DFT (r2SCAN) predicts that InNi2Mg8 (space group #12) has a density of electronic states at ε_F of 0.35 per eV per atom.
r2SCAN shifted to the HSE06 gap predicts that CoPTe (space group #29) has a refractive index n_a at 589 nm of 5.85, a RI at 589 nm (along b) of 6.15 and a n_c(589 nm) of 5.82.
r2SCAN+U predicts that CsRb2V3F12 (space group P-1) has a 5p orbital population per Cs atom (occupied states) of 5.9, a centroid of the occupied Cs 5p PDOS (E_VBM = 0) of -6.98 eV, a 4p orbital population per Rb atom (occupied states) of 6.0, a centroid of the occupied Rb 4p PDOS (E_VBM = 0) of -10.14 eV, a 3d orbital population per V atom (occupied states) of 2.9 and a centroid of the occupied V 3d PDOS (E_VBM = 0) of -2.47 eV.
DFT (r2SCAN) gives PrSiP3 (space group #33) an average atomic basin volume of praseodymium from Bader analysis of 20.3 Å3, an average atomic basin volume of silicon from Bader analysis of 8.2 Å3 and an average atomic basin volume of phosphorus from Bader analysis of 26.5 Å3.
r2SCAN shifted to the HSE06 gap gives Sr2YF8 (space group P-1) a calculated absorption edge offset above E_g of 0.01 eV, a direct absorption onset at α = 10 μm⁻¹ of 3.00 eV, a coefficient of direct absorption for 589 nm light of 0.00 per μm and an ideal solar cell efficiency for a 0.5 μm thick absorber with direct absorption only of 12.7 %.
DFT (r2SCAN) predicts that Al3Ba (space group #51) has an unscreened intraband plasma energy of 4.09 eV, a smallest eigenvalue of the unscreened plasma frequency tensor of 2.45 eV, an energy of the lowest plasmon mode of 11.42 eV, a plasmonic figure of merit −ε′/ε″ at 633 nm of 0.10, a solar absorptance at zero transmittance of 38 % and a light transmittance τ_v of a 10 nm layer of 18 %.
DFT (r2SCAN) gives Al2ZnCr (space group #119) a CIELAB lightness of 77, a CIE 1976 a* coordinate of 1, a b* coordinate in CIELAB colour space of -3 and a C* (CIELAB color) of 3.
r2SCAN+U predicts that LiV2P3O12 (space group #14) has a conduction-band effective mass 27° off the bc-plane normal of 8.1 m₀, an electron m* (∥ b) of 20 m₀ and an electron mass 7° off the [10−1] direction of 20 m₀.
r2SCAN+rVV10 gives C12H14Cl2N2 (space group #58) a 3p orbital population per Cl atom (occupied states) of 5.7 and a centroid of the occupied Cl 3p PDOS (E_VBM = 0) of -0.17 eV.
DFT (r2SCAN) predicts that AgNi4Sc (space group #216) has a volume dependence of the magnetic moment, ∂ln m/∂ln V of 2.12 and a bulk modulus B of 165 GPa.
DFT (r2SCAN) gives NbTiLaO6 (space group #33) a formation energy per atom of -3.40 eV per atom.
DFT (r2SCAN) predicts that AlZnYGe2 (space group #156) has an unscreened intraband plasma energy of 2.53 eV, a smallest eigenvalue of the unscreened plasma frequency tensor of 2.05 eV, an energy of the lowest plasmon mode of 0.59 eV, a width Δ(ħω) of the transparency band above the plasmon of 0.13 eV, a solar absorptance at zero transmittance of 52 % and a light transmittance τ_v of a 10 nm layer of 27 %.
r2SCAN + spin-orbit coupling gives BiSbO3 (space group R-3) a spin-orbit-induced spin splitting in the valence band of 0.00 meV, a spin-splitting parameter α of the valence band of 0.00 eV Å, a conduction-band spin splitting Δ_c of 0.00 meV and a CB spin-splitting coefficient α of 0.00 eV Å.
r2SCAN+rVV10 gives ReSbOF9 (space group #14) a 5d orbital population per Re atom (occupied states) of 3.9, a centroid of the occupied Re 5d PDOS (E_VBM = 0) of -6.14 eV, a 5s orbital population per Sb atom (occupied states) of 0.6, a centroid of the occupied Sb 5s PDOS (E_VBM = 0) of -10.08 eV, a 5p orbital population per Sb atom (occupied states) of 0.8 and a centroid of the occupied Sb 5p PDOS (E_VBM = 0) of -6.68 eV.
r2SCAN+rVV10 predicts that La8Ir3PtTe4 (space group R-3m) has a shear modulus of 28.4 GPa, a Young modulus of 74.8 GPa, a transverse contraction ratio of 0.32, a density ρ of 8.25 g/cm^3, a bulk modulus B of 67.9 GPa and a Ranganathan–Ostoja-Starzewski anisotropy index of 0.44.
DFT (r2SCAN) predicts that Zn3MgCa2 (space group #166) has a density of electronic states at ε_F of 0.57 per eV per atom.